SrCa2Zn2 (I4/mmm), Ni substituting for Zn, 10% Ni / DFT (LDA) / D(E) averaged from about 0.4 eV below to about 0.4 eV above E<sub>F</sub>: 0.953 states/eV per atom
Co2AuCu3Sn6 (P312), Fe substituting for Co (next to 2 Cu and 6 Sn), 1 in 6 / WC / D(E) averaged from about 0.4 eV below to about 0.4 eV above E<sub>F</sub>: 0.545 states/eV per atom / degree of spin polarisation around E<sub>F</sub>: -5.77 % / net magnetic moment of the simulation cell (spin only): 1.582 μ_B / maximum spin magnetic moment on a single atom: 1.692 μ_B